{"formula": "SrMgYWO₆", "sg": "No. 8", "case": "on the lattice of CaMgYWO6", "xc": "SCAN", "calculated band gap [eV]": 0.00}
{"formula": "CsAcSe₂", "sg": "No. 194", "case": "on the lattice of CsAcS2", "xc": "HSE", "calculated band gap [eV]": 3.14}
{"formula": "SrFeN", "sg": "P4/nmm", "xc": "HSE", "calculated band gap [eV]": 0.00}
{"formula": "Sn4TiS4Se6", "sg": "P3m1", "case": "+0.75% biaxial strain in the (0001) plane", "xc": "PBEsol+DMFT", "calculated band gap [eV]": 0.49}
{"formula": "MnFeIn2", "sg": "P4/mmm", "xc": "DFT-LDA", "calculated band gap [eV]": 0.00}
{"formula": "TiWS₂Se₂", "sg": "No. 164", "case": "at 6 GPa", "xc": "rev-vdW-DF2", "calculated band gap [eV]": 0.00}
{"formula": "Ta2V2GeSi", "sg": "P4mm", "xc": "AM05", "calculated band gap [eV]": 0.00}
{"formula": "Al₄P₃As", "sg": "No. 156", "xc": "M06", "calculated band gap [eV]": 3.14}